First-principles data

DFT (PBE) predicts that Hf4Zr6Cr3Ge (P63/mmc) has a largest spin moment on one atom of 1.430 μB.
SevenNet-0 (machine-learned potential) gives LaSn2NbO6 (P4/mmm) a lowest optical phonon at the zone centre (negative if imaginary) of -383.4 cm⁻¹.
DFT (PBE) predicts that Al$_3$C$_3$Mo$_4$Sc$_2$ (Cmcm) ((001) in-plane biaxial strain of +1.6%) has a calculated band gap of 0.00 eV.
DFT-LDA predicts that GeSb$_2$Sc$_2$Se$_7$ (P$\bar{3}$m1) ((0001) in-plane biaxial strain of -0.75%) has a calculated smallest direct gap of 0.441 eV.